[rev-vdW-DF2] reaction Al(CH3)2* + RhCl(CO)2* → Al(CH3)2Cl* + Rh(CO)2* on the Al/Rh-terminated RhAl(110) surface: Rh-Cl bond length in the transition state (breaking bond) = 2.76 Å, r(Al···Cl) of the newly forming bond in the transition structure = 3.70 Å, magnitude of the imaginary frequency at the transition state in the rigid-slab approximation = 90 1/cm, net Bader charge of the adsorbate at the transition state = -0.63 e, change in forward activation energy on including zero-point energy = -0.05 eV
[HSE06] 4H-SiC [P63mc], interstitial F next to interstitial F, 4H polytype, charge -1, spin 1/2, about Cs symmetry, nucleus: Si with 4 C at 1.85 to 1.89 Å, 4.41 Å from the atom with the most spin (remark: this charge is never the stable one): Voronoi spin population of the atom = 0.005 electrons, s contribution to the site's PAW-sphere spin magnetisation = 0.001 electrons, integrated p spin density inside the atomic PAW sphere = 0.003 electrons
[LAK on r²SCAN geometries] amorphous InGaZnO4 (cooled at 3 K/ps), O atom (bonded to 1 In and 1 Ga at 1.78 to 2.04 Å), defect-free, quenched sample 8 (remark: such values missed their lab check; a learned potential made the glass): ¹⁷O quadrupole coupling constant (C_Q) = -3.95 MHz
[HSE06 ΔSCF on r²SCAN geometries] HfZrO4 [Pc], C_O–V_O, polar orthorhombic phase, Hf and Zr in alternate (001) planes, charge -2, on the O site with 2 Hf at 2.13 to 2.25 Å and 2 Zr at 2.13 to 2.26 Å and the O site with 2 Hf at 2.12 to 2.24 Å and 2 Zr at 2.15 to 2.26 Å, atom: Zr with 1 C at 2.10 Å and 5 O at 2.12 to 2.27 Å, 2.1 Å from the defect (remark: such values missed their lab check, which had only other elements): ΔEB(Zr 3d) relative to the perfect crystal = -2.35 eV
[r²SCAN on r²SCAN+rVV10 geometries] TiN(111) with a mixed O/OH termination (O:OH = 2:1) filling all sites of the next N layer, O atom (bonded to Ru, and to 2 Ti of the surface) of intact adsorbed RuO4, coverage 1.08 per nm² (remark: an idealized termination; partly dissociated, with a bond stretched by over 18%; a bond of the surface opens): Bader effective charge of oxygen in the ground state = -1.07 e, Bader charge on core-ionised O, counting the hole's positive charge = -0.74 e, number of electrons gained by the adsorbate on core-hole formation from Bader analysis, which overestimates the charge transfer = 0.77
[r²SCAN+rVV10] short-circuited V(001)/PbTiO3(001)/V(001) capacitor with a tetragonal P4mm film, 16 cation planes thick, ending in TiO2 below and PbO above, bcc V strained to fit the film, abrupt single-domain model, polarized away from the top interface, at the interface that the polarization points toward (remark: not checked against measurements; the electrode is strained by up to 7.9%): d_int (last cation plane of the film to first plane of the electrode) = 1.89 Å, Δz_buckling (first electrode layer) = 0.00 Å, net charge of the nearer electrode half by Bader partitioning, normalised to interface area = 3.26 e/nm², mean O Bader charge (outermost O sites of the film) = -1.30 e, maximum height of the film's O atoms above its outermost cation plane = -0.10 Å
[r²SCAN+rVV10] Si(100)-(2×1) with OH-Si-Si-H dimers, all oriented the same way along the row, reaction O-H* + HfCl4 → O-HfCl3* + HCl (first ligand exchange), 1.18 nm² cell: d_Hf-O (new bond, final state) = 1.92 Å
[HSE06 on r²SCAN geometries] amorphous oxide with a metal composition of In:Ga:Zn = 2:1:2, O atom (bonded to 2 In and 2 Zn; 3.31 Å from the defect) at an O vacancy (charge +2; the missing O was bonded to 2 In and 1 Zn; nearest metals In at 2.1 Å, In at 2.4 Å, Zn at 2.7 Å, Ga at 3.1 Å and Zn at 3.4 Å) (remark: such values missed their lab check; a learned potential made the glass): ¹⁷O quadrupole coupling constant (C_Q) = -4.78 MHz
[detailed balance with unit sticking on r²SCAN+rVV10//rev-vdW-DF2] Al(N(CH3)2)Br2 surface species on γ-TiAl(110) cut so that Al forms the outermost layer (remark: the same calculation in rev-vdW-DF2 missed its lab check on binding energies; the slab's lower magnetic state isn't used): log10 of the desorption rate constant in s⁻¹ at 200 °C = -9.3, log10 of the desorption rate constant in s⁻¹ at 300 °C = -4.5, log10 of the desorption rate constant in s⁻¹ at 400 °C = -1.2
[LDA] polar orthorhombic (space group No. 29) HfO2 co-substituted with La (6.25% of cation sites) and Si (3.12% of cation sites) plus compensating O-site vacancies (1.56% of O sites), stress-free, one quasi-random Hf29La2SiO63 cell (remark: not checked against measurements; a more distorted form of the stress-free polar phase is lower): orientationally averaged ε∞ = 5.05
[B2GP-PLYP-D3(BJ)//ωB97X-D3(BJ)] gaseous BS⁺, triplet, cation of: boron monosulfide (remark: the singlet is spin-contaminated, so the true gap is probably about twice this): singlet energy relative to the triplet (without ZPE) = 0.11 eV
[HSE06-D3(BJ)//r²SCAN+rVV10] hydroxylated monoclinic ZrO2(-111), with 4.5 bridging OH per nm², reaction O-H* + Hf(NO3)4 → O-Hf(NO3)3* + HNO3, 1.33 nm² cell (remark: r2SCAN+rVV10 missed its lab check on barriers; a higher saddle may lie on the way; a lower path may exist; the saddle may be that of another motion): apparent activation energy relative to the separated reactants = -2.06 eV
[HSE06 ΔSCF on r²SCAN+rVV10 geometries] β-Si3N4(0001) with 6.0 NH2 and 6.0 NH per nm², N atom (in Cl4H5HfN3Ta; bonded to 2 H, Ta and Hf) of the adsorbed product of the step Hf-N-H* + TaCl5 → Hf-N-TaCl4* + HCl (earlier: HfCl4 binds at N-H and loses Cl as HCl, then NH3 replaces the grafted group's Cl with NH2, releasing HCl (three times)), coverage 0.67 per nm² (remark: not checked against measurements; the product may have lower forms): N 1s BE shift from N with 3 bonded H neighbors in NH3 vapor = -3.74 eV
[RPBE on r²SCAN+rVV10 geometries] Ni adatom on freestanding perfect graphene, biaxially stretched by 4% (remark: the same calculation in r2SCAN+rVV10 missed its lab check): binding energy at the most stable site, relative to the free atom (positive = bound) = 1.20 eV, energy at the penetration transition state, referenced to the free atom = 4.27 eV
[PBEsol] grain-boundary O in fcc Cu (Σ9 asymmetric tilt, planes (111)/(-1-15), axis [1-10]), one solute atom per 1.00 nm² (remark: only its sign in r2SCAN was checked against measurements): Δ(2γ_int) per solute atom in the Rice-Wang model, solute in the as-cleaved position (negative = embrittling) = -1.32 eV
[r²SCAN] Ag [Fm-3m], substrate-free layer, 3.08 nm thick, parallel to the (111) plane, 13 atomic layers, 300 K, current along [1-21] (remark: not checked against measurements): width-normalized ballistic conductance at ΔEF = -0.2 eV = 32.9 G₀/nm, width-normalized ballistic conductance at ΔEF = -0.1 eV = 33.0 G₀/nm, width-normalized ballistic conductance at ΔEF = +0.1 eV = 33.7 G₀/nm, width-normalized ballistic conductance at ΔEF = +0.2 eV = 33.9 G₀/nm